Calculated properties

| compound | symmetry | case | theory | remark | result |
|---|---|---|---|---|---|
| excess Zr atom in non-crystalline HfO2 | - | charge state +3, averaged over the lowest-energy site in each cell | r²SCAN | this method missed its lab check; a learned potential made the glass; charge or spin leaves the guest in some cells | shortest Zr–X distance (X = any atom) 2.04 Å |
| amorphous GaZnO_x (Ga/Zn = 1/1) | - | Zn atom (neighbours O at 1.90, 1.90, 2.10 and 2.19 Å; nearest metal Zn at 3.05 Å; 4.84 Å from the defect) at an O vacancy holding one H (charge 0; as H on metal; the missing O was bonded to 1 Ga and 3 Zn; nearest metals Zn at 1.8 Å, Zn at 1.9 Å, Ga at 1.9 Å, Ga at 2.9 Å and Zn at 3.0 Å) | r²SCAN | a learned potential made the glass; it may ionize in a larger cell; this form is never the stable one in HSE06 | integrated s spin density within the atom's PAW sphere 0.008 electrons; p-electron spin moment of the atom within its PAW sphere 0.002 electrons; nd↑ − nd↓ in the atom's PAW sphere 0.001 electrons |
| HBr-induced splitting of Zn(OH)(H2O)2-TeH (ZnTe model cluster) at its Zn–Te bond under aqueous conditions | - | with 3 extra waters treated explicitly, 1 mol L⁻¹ preassembled etchant, metal first coordinates the incoming group | r2SCAN-D4/SMD//B3LYP-D4 | this method missed its lab check; the metal has fewer neighbors than in many solids, so may react far more easily than its film; the metal may hold too few waters; ωB97M-V's barriers on metals are below measured ones | Gibbs free energy barrier at 25 °C (largest rise from the reactants or any preceding minimum) 49.4 kJ mol⁻¹; base-10 logarithm of the per-bond Eyring rate in s⁻¹ at 25 °C and a pre-associated etchant concentration of 1 mol L⁻¹ 4.1 |
| vacuum-separated Hf0.5Zr0.5O2 (010) slab containing 6 cation planes and constructed from the non-centrosymmetric orthorhombic structure (space group Pca2_1) | - | polar c axis, alternating Hf/Zr planes, 1 × (O → NH) per 27 Å² surface cell on each side | HSE06 on r2SCAN+rVV10 geometries | not checked against measurements; the bare film is only metastable | surface functionalization energy per O replaced by NH (from the bare film, reactant NH3, byproduct H2O, negative if downhill) 1.102 eV |
| CH3CH2I* → CH3CHI* + H* on EtCp-precovered Ir(111) (1.9 EtCp/nm²) | - | 1.61 nm² surface supercell | harmonic transition-state theory on r2SCAN+rVV10//rev-vdW-DF2 | the same calculation in rev-vdW-DF2 missed its lab check on clean surfaces' barriers; any barrier to entering the layer is left out; may be too fast, as any rise to the separated fragments isn't counted; a reactant or product has no intact minimum | log10 γ (reaction probability per gas-phase collision with the surface, no blocking by the layer, 300 °C) -2.1 |
| otherwise bare GaP(110) surface | - | reaction AsH3(g) + Cl* → AsH2* + HCl(g) (exchange with a surface group; the molecule's H atom bonds to the surface group's Cl atom, and the rest of the molecule stays on the surface) at a surface Ga atom, an adjacent phosphorus terminated by hydrogen, lateral cell area 1.25 nm² | r2SCAN+rVV10 | its k-points omit Γ, so the gap may be too wide | position of the reacted slab's lowest empty electronic state relative to E_vac after release of any product gas -3.98 eV |
| the gas-phase reaction SnCpMe3 → SnCpMe2 + Me | - | - | a collision-limit estimate on r2SCAN-D4//PBE0-D3(BJ) | not checked against measurements | log10 of the upper limit to the high-pressure-limit rate constant (s⁻¹) at 400 °C -1.1 |
| In2O3(111) (bixbyite, clean surface) | - | N atom (bonded to 2 C, and to In of the surface) of intact adsorbed pyridine, surface coverage 0.56 nm⁻² | PBEsol ΔSCF on r2SCAN+rVV10 geometries | - | EB(N 1s) (adsorbate-free surface E_vac = 0, calibrated to one experimental line) 405.11 eV |
| β-PbF2(111) | - | top Pb atom (originally bonded to 7 F) carrying 1 Br (the surface has 1 F fewer), 1.35 nm² cell | r2SCAN+rVV10 | - | Bader charge on Pb 1.54 e; outward displacement of the Pb atom -0.16 Å; shortest lead–surface bond length 2.40 Å; number of unbroken bonds between the Pb atom and the surface 6 |
| reaction Si2H6* → 2 SiH3* on Si-terminated IrSi(011) (axes b < a < c) precovered with 7.6 Si per nm² | - | 1.57 nm² surface supercell | harmonic transition-state theory on RPBE//rev-vdW-DF2 | - | log10 of the reverse rate constant in s⁻¹ at 300 °C, per site at unit coverages -3.1; log10 of the reactive sticking probability at 300 °C -12.4 |
| zirconium disulfide (ZrS2) | P-3m1, No. 164 | cleavage along the (10-10) plane, 1T, 3.68 × 11.71 Å in-plane cell, stepped cut | r2SCAN+rVV10 | not checked against measurements | relaxed work of separation (both faces together, for the lowest structure found in r2SCAN+rVV10) 1.318 J/m² |
| a-In–Ga–Zn–O with cation ratio In:Ga:Zn = 4:1:1 | - | Ga atom (bonded to 4 O at 1.79 to 1.93 Å), sample 5, generated by quenching, no defect introduced | HSE06 on r2SCAN geometries | such values missed their lab check; a learned potential made the glass | ⁷¹Ga quadrupolar coupling constant C_Q 26.9 MHz |
| 2H-aluminum nitride | - | defect pair of a Zr atom occupying an Al lattice site and a B atom occupying an Al lattice site, charge -1, spin 1, about Cs symmetry, nucleus: Zr with 5 N at 2.13 to 2.60 Å, part of the defect and with the most spin | HSE06 | not checked against measurements; sensitive to the k-mesh | quadrupolar coupling constant of ⁹¹Zr 23.6 MHz; η_EFG 0.78 |
| gas-phase reaction Ru(C2H5)Cp(CO)2 + SiH(OSiH3)3 → RuH(C2H5)(CO)2 + Si(OSiH3)3(cyclo[CHCHCHCHCH]) | - | second reactant: a molecular model of a hydride; surface modeled: silica | ωB97X-D3(BJ) | - | activation entropy at 298 K and 1 bar relative to the separated reactants on the singlet surface -222.2 J/(mol K); ZPE correction to the singlet barrier height measured from the isolated reactants 0.8 kJ mol⁻¹ |
| a-In–Ga–Zn–O with cation ratio In:Ga:Zn = 1:4:1 | - | In atom (bonded to 5 O; 2.73 Å from the defect) at interstitial H (charge -1; as a hydroxyl; nearest metals Zn at 2.7 Å, In at 2.7 Å, In at 3.1 Å, Zn at 3.2 Å and Ga at 3.3 Å) | HSE06 on r2SCAN geometries | such values missed their lab check, which had only other elements; a learned potential made the glass; metals trap two of the electrons, and in HSE06 such forms are almost never as stable as charge +1 | C_Q(¹¹⁵In) -129 MHz |
| quartz (silica) | P3_221, No. 154 | defect pair of a C atom occupying an O lattice site and an As atom occupying a Si lattice site, total magnetic moment 0 μB for q = +1 and 1 μB for q = 0 | HISS | it has rearranged away from the named sites; the same atoms are lower as another defect; such values missed their lab check | vertical emission energy for recombination of a conduction band electron with the defect in charge state +1 3.86 eV; vertical excitation energy from the defect level to the CBM, initial charge state 0 6.88 eV; vertical PL energy, valence band hole captured by the defect at q = 0 2.10 eV; vertical photoionization energy for hole emission from charge state +1 5.11 eV |
| Si nitride Si-N scission by HF (Si(NH2)2(OH)-NHSiH3 cluster, aqueous phase) | - | etchant at 1 mol/L, no additional explicit waters, associative path | PBE0-D3(BJ)/SMD//B3LYP-D4 | this method missed its lab check | G(reactant complex) − G(separated reactants) at 25 °C -17.4 kJ mol⁻¹; G(TS1) − G(separated reactants) for Si–F formation at 25 °C 12.9 kJ mol⁻¹; free-energy difference at 25 °C (first intermediate, an adduct, minus separated reactants) -71.0 kJ mol⁻¹; ΔG of TS2 vs. separated reactants (H transfer, 25 °C) 35.2 kJ mol⁻¹; Gibbs free energy of the second intermediate (adduct) relative to the separated reactants at 25 °C -6.7 kJ mol⁻¹; relative Gibbs energy of TS3 (Si-N scission, 25 °C, separated reactants = 0) -0.2 kJ mol⁻¹ |
| free-standing 2H-MoSe2 monolayer with an adsorbed Zr atom | - | - | HSE06 | the same atoms are lower as another defect; such sites, shapes and spins missed their lab check | Zr atom height h relative to the outer atomic plane of the sheet at charge +1 1.71 Å; atomic charge of Zr by Bader partitioning, total charge +1 1.21 e; net spin magnetic moment (q = 0) 4 Bohr magnetons; distance from Zr to the nearest Se atom, charge state q = 0 2.56 Å; Zr atom height h relative to the outer atomic plane of the sheet at charge 0 1.66 Å; atomic charge of Zr by Bader partitioning, total charge 0 1.13 e |
| adsorbed 3-atom W cluster on the clean hexagonal La2O3 (0001) facet | - | lowest in energy among the flat-lying isomers | r2SCAN+rVV10 | - | shortest intracluster W–W distance 2.33 Å; d_min to surface O 2.06 Å; net Bader charge of the cluster 0.33 e; ms of the cluster (Hirshfeld, net) 1.5 Bohr magnetons; adhesion energy relative to the free cluster frozen in its supported geometry (positive = bound) 5.67 eV |
| tetragonal (P42/nmc) HfO2 with Al on 12.5% of the cation sites and compensating vacancies on 3.12% of the O sites | - | clamped to the polar phase's (111) plane at -2% biaxial strain, in its own lowest orientation, one quasi-random Hf28Al4O62 cell | HSE06 on r2SCAN+rVV10 geometries | not checked against measurements; a more distorted form of the stress-free polar phase is lower; the tetragonal cell is distorted, and is tetragonal only on average | highest occupied energy level vs. that of the ferroelectric Pca2_1 film, aligned on the anions -0.07 eV; anion-aligned conduction band edge, with the polar Pca21 film's conduction band edge as zero 0.43 eV |
| pristine Mo(110) after an uptake of 7.2 Br atoms nm⁻² | - | recoil ejection of MoBr2 from the surface, kick along the outward normal to the group MoBr2 as a whole with ligands that it shared with its neighbours, which has 10 Mo-Mo and 4 Br-Mo bonds to the surface and whose Mo lies 2.08 Å below the highest atom, 0.84 nm² cell at 0 K | RPBE on r2SCAN geometries | the same calculation in r2SCAN missed its lab check on differences between elements' cohesive energies | energy cost of removing a neutral MoBr2 group with both fragment and surface held rigid 8.02 eV |
| boron arsenide (BAs) | F-43m, No. 216 | P_B at the B core of the 30° Shockley partial dislocation, Burgers vector 1/6⟨112⟩, line along ⟨110⟩, glide plane (111), core structure: glide set, with its core atoms paired along the line, one defect per 13.5 Å of line | r²SCAN | - | nearest-neighbor distance of P at the dislocation core, charge state +1 1.97 Å; Löwdin atomic charge of P at the dislocation core (defect charge state +1) 0.27 e; local magnetic moment of P at the dislocation core, charge state +1 (Hirshfeld partitioning) 0.20 Bohr magnetons; distance of the lowest-energy site from the dislocation core centre, charge state +1 0.4 Å; excess Voronoi volume of its most stable site in the clean dislocation core, for charge state +1 -8.0 % |
| gaseous Hf(OMe)3(SMe2) | - | name: (dimethyl sulfide)trimethoxohafnium | ωB97M-V//ωB97X-D3(BJ) | not checked against measurements | AEA (anion consists of loosely bound fragments) 0.27 eV |
| an extra S atom in amorphous Ti37Al27C36 | - | mean over cells | r2SCAN on a learned potential's geometries | a learned potential made the glass | average hop distance along the lowest-barrier percolating path 1.4 Å |
| monoclinic HfO2 | P21/c | F on O's site next to Nb on Hf's site, charge +1, spin 1/2, on the O site with 3 Hf at a mean 2.08 Å, about C1 symmetry, nucleus: Nb with 6 O at 1.99 to 2.21 Å and 1 F at 2.22 Å, part of the defect and with the most spin | r2SCAN on HSE06 geometries | transition-metal guests' couplings missed their lab check; the orbital term is left out, and may be large; in a test radical the isotropic part was over 25% off the all-electron value | anisotropic hyperfine constant b of ⁹³Nb (A∥ = a + 2b) -98.6 MHz |
| O2 interstitial in amorphous In-Ga oxide with a cation ratio of In:Ga = 1:5 | - | averaged over sites bordering voids | HISS | a learned potential made the glass; not checked against measurements, and a related check on crystals missed | (0/2−) level's depth below the conduction band minimum 1.30 eV; (0/−) level's depth below the conduction band minimum 1.53 eV; (−/2−) level's depth below the conduction band minimum 1.08 eV |
| uncovered (0001) face of ruthenium | - | C atom (bonded to O and 2 C; one of 3 alike) of intact adsorbed Ru(acac)3, surface coverage 0.63 nm⁻² | r2SCAN ΔSCF on r2SCAN+rVV10 geometries | its lab check passed, but had no case like this; partly dissociated, with a bond stretched by over 18% | C 1s core-level binding energy relative to EF (calibrated against one experimental peak) 285.99 eV |
| a-In–Ga–Zn–O with cation ratio In:Ga:Zn = 2:1:3 | - | O atom (of those within 4 Å) whose 1s level changes most at an O vacancy (charge +2) | r2SCAN with a full core hole | such values missed their lab check; a learned potential made the glass; some sites include a lasting rearrangement of the glass | centroid of the O K-edge X-ray absorption spectrum between 528 and 548 eV, broadened by 1 eV, aligned to the experimental peak of ZnO and averaged over the 5 sites where O is coordinated by 1 In, 1 Ga and 2 Zn 538.60 eV; O K-edge XAS centroid (528–548 eV, 1 eV broadening, calibrated to the measured ZnO peak), averaged over the 7 sites bonded to 1 In and 3 Zn 538.41 eV; mean change in the oxygen K-edge X-ray absorption onset energy of the same atom on introducing the defect (30 sites) -0.15 eV; chemical shift of the O K absorption edge onset relative to the same atom with no defect (bottom of the range over 30 sites) -1.16 eV; shift in the O K-edge onset energy relative to the same atom in the defect-free structure, highest value among 30 sites 0.50 eV; 1σ scatter of the energy shift of the O K-edge XAS onset over 30 sites 0.36 eV |
| Hf0.25Zr0.75O2:Y (Pca2₁, 6.25% cation-site substitution, 1.56% of O sites vacant for charge balance) | - | stress-free, one Zr23Hf7Y2O63 SQS, monodomain, 1 = long axis, 3 = polarization direction with fluorite as the nonpolar reference | HSE06 | not checked against measurements | e33 -1.20 C/m2; e31 -1.59 C/m2; e32 -1.56 C/m2; e15 -0.25 C/m2; e24 0.58 C/m2 |
| entrance-channel complex of the gas-phase Nb(OH)3F2 + H2O → Nb(OH)4F + HF protolysis | - | spin-zero state | PW6B95-D3(BJ)//ωB97X-D3(BJ) | not checked against measurements | relative enthalpy at 298 K (vs. separated reactants) -47.7 kJ mol⁻¹ |
| rearranged form of fluorinated α-Al2O3(1-102), with terminal F and bridging F, after replacing 1.6 O per nm² by 2 F each | - | reaction O(surface) + 2 HF(g) → 2 F(surface) + H2O(g), surface unit cell of 1.22 nm² | (RPA+rSE)@PBEsol//r2SCAN+rVV10 | not checked against measurements; a rebuilt layer, which a real surface needn't reach | mean energy of reaction for building up this coverage from zero -1.98 eV |
| SiHCl3/Mo3Si(110) (Si termination, N(CH3)2 precoverage 3.7 nm⁻²) | - | 1.35 nm² surface supercell | rev-vdW-DF2 | the search may have missed a lower arrangement of the layer | d_Cl–Si of the adsorbed species 2.05 Å; d_Si–H of the adsorbed species 1.48 Å |